Compound, Space group, Case, Functional, Remark, Result
KCo₂Al₉, "P6/mmm, hexagonal", "(202̄1) surface plane, NM calculation", DFT-r2SCAN, -, surface energy per unit area 1.31 J/m²
Ti3InGaB4, Pmn21, -, DFT-PBEsol, -, G 87 GPa; modulus of elasticity 221 GPa
YZr₄C₄N, "I4/mmm, tetragonal", -, DFT-PBEsol, -, net spin moment 0.00 μ_B/atom
Li₅Ta₆Se₁₂, "P3̄1m, trigonal", -, "r2SCAN, for its lowest face", -, surface energy γ 0.35 J/m²; work function 2.80 eV
PbS₃, "P2₁/m, monoclinic", -, DFT-HSE06, -, calculated band gap 0.60 eV
Ba₆Cm₂Mo₃O₁₈, "R3̄, rhombohedral", -, r2SCAN+U, -, η_OER 0.69 V; ΔG(OH* → O*) 1.92 eV; free energy of adsorption ΔG_ads of OH 0.85 eV; distance of the descriptor ΔG(*O) − ΔG(*OH) from 1.6 eV 0.32 eV
Ti2Hg2N, R-3m, -, DFT-r2SCAN, -, mass per unit volume 10.48 g/cm³; energy relative to competing phases 21 meV/atom; cohesive energy 3.91 eV per atom; density of states at the Fermi energy 0.50 per eV per atom
Zn11Fe6Ti6O32, C2/m, -, r2SCAN+U, -, maximum local moment m_max 4.00 μ_B; Js 0.00 T; ferromagnetic stabilization energy relative to the lowest competing magnetic order -5 meV per magnetic atom
Cs2KLi2SiSe2, P-42m, -, r2SCAN+rVV10, -, formation energy -1.06 eV per atom
Mg2ZnO3, Cmc21, -, "r2SCAN+U, scaled to measurement", -, Mn²⁺ emission energy (r2SCAN+U) 2.42 eV
Cu₂SiSe₃, "Imm2, orthorhombic", elements: metals, DFT-r2SCAN, -, minimum anti-site pair energy 1.46 eV
CuTcO4, P63mc, (10-12) surface, r2SCAN+U+rVV10, may be polar, surface energy per unit area 0.45 J/m²
Sc11Mg4Hf5As20, I4/m, -, DFT-r2SCAN, -, formation energy -1.30 eV per atom
Hf₄WC₅, "P6₃/mmc, hexagonal", dilute Cu impurity, DFT-r2SCAN, -, ΔH_sol(Cu) 2.80 eV; solution enthalpy ΔH_sol of Cu at the solid solubility limit 2.80 eV; ΔV per Cu atom 10.7 Å^3; heat of solution at saturation minus that from the element 0.00 eV
K2Zn13S14, P-4m2, -, DFT-r2SCAN, -, atomic volume 20.2 Å^3/atom
CsRbSmYS₄, "Pmma, orthorhombic", -, DFT-PBEsol, -, "non-f band gap (PBEsol, valence from the Hubbard-I limit) 2.1 eV"
LiGdAg₃Ir₃(SO₄)₈, "C2, monoclinic", -, DFT-r2SCAN, the magnetic order is undecided, maximum local moment m_max 6.90 μ_B; Js 0.14 T; ferromagnetic stabilization energy relative to the lowest competing magnetic order 0.0 meV per magnetic atom
NaCaMg₄Cr₄Si₅O₂₀(AsO₄), "I4̄c2, tetragonal", -, r2SCAN+U, -, B0 139 GPa
Pt₃AgSn₆, "I4/mmm, tetragonal", -, DFT-r2SCAN, -, mass per unit volume 10.77 g/cm³; energy relative to competing phases 112 meV/atom; cohesive energy 4.23 eV per atom; density of states at the Fermi energy 0.33 per eV per atom
TaMoO₅, "C2/m, monoclinic", -, r2SCAN+U, -, formation energy -2.54 eV per atom
Rh₂O₃, "R3̄c, rhombohedral", (0001) surface plane, DFT-r2SCAN, -, surface energy per unit area 1.60 J/m²
Sn(PO₄)F, "P4/n, tetragonal", -, DFT-r2SCAN, -, B0 86 GPa
HgNb₂S₄, "R3̄m, rhombohedral", -, r2SCAN+rVV10, -, atomic volume 20.7 Å^3/atom
Sc₅Pt₃, "P6₃/mcm, hexagonal", -, DFT-r2SCAN, -, atomic volume 19.4 Å^3/atom
Ti₄N₃, "Cmmm, orthorhombic", (201) surface plane, DFT-r2SCAN, -, surface energy per unit area 1.69 J/m²
Li₃Zn₂Be₂Al₃S₁₀, "Pna2₁, orthorhombic", -, DFT-r2SCAN, -, calculated smallest valence-to-conduction band separation at the same k-point 4.13 eV
Zr₅Cd₄, "P4/mmm, tetragonal", -, DFT-PBEsol, -, weighted surface energy γ̄ (Wulff shape) 1.57 J/m²; dominant facet family's share of the equilibrium crystal shape (ECS) area 43 %; flatness of the Wulff polyhedron 1; elongation of the Wulff polyhedron 1.06; sphericity of the Wulff shape 0.95; formation energy of a 5-nanometer particle 0.134 eV per atom
Rb2GeO3, Cmc21, -, DFT-r2SCAN, -, energy relative to competing phases 26 meV/atom
NbMoO₄, "Pbcn, orthorhombic", (111) surface plane, DFT-r2SCAN, -, surface energy per unit area 1.21 J/m²
La₅Sb₄Te₃, "I4/mmm, tetragonal", -, r2SCAN+rVV10, -, net spin moment 0.00 μ_B/atom
MgNi₂O₄, "Cccm, orthorhombic", -, r2SCAN+U, -, maximum local moment m_max 1.67 μ_B; Js 0.00 T; ferromagnetic stabilization energy relative to the lowest competing magnetic order -85 meV per magnetic atom
CrBe₃₁C₁₆, "I4̄3m, cubic", -, DFT-r2SCAN, -, mass per unit volume 2.61 g/cm³; energy relative to competing phases 76 meV/atom; cohesive energy 5.27 eV per atom; density of states at the Fermi energy 0.14 per eV per atom